Computed values

compound; space group; case; theory; surface energy per unit area [J/m2]
gadolinium tantalate (1 1 -1); P2/c; O termination above 2 O; r2SCAN meta-GGA; 0.92
AlTa2O6; P42/mnm; (001) surface, ending in half a plane of AlO2 over TaO2; r2SCAN meta-GGA; 1.63